{"compound": "Ga3BP4", "space_group": "No. 215", "method": "DFT-LDA", "remark": "doubtful: it includes the strain energy of another functional's geometry", "mixing enthalpy with respect to F-43m GaP and F-43m BP [meV atom⁻¹]": 131.4}
{"compound": "GaB3P4", "space_group": "P-43m", "method": "DFT-LDA", "remark": "doubtful: it includes the strain energy of another functional's geometry", "mixing enthalpy with respect to F-43m GaP and F-43m BP [meV atom⁻¹]": 208.0}